First-principles data

thortveitite-type indium germanate [#12], substitutional Cu on the Ge site, 1 in 6 / SevenNet-l3i5 (machine-learned potential) / energy of substitution 5.73 eV
ordered CdSe<sub>0.625</sub>Te<sub>0.375</sub> [#156], neutral vacancy on the Cd sublattice (site 2 of 8), 48-atom cell, from the pure elements / r2SCAN+rVV10 (remark: doubtful: it includes the strain energy of another functional's geometry) / formation enthalpy 2.60 eV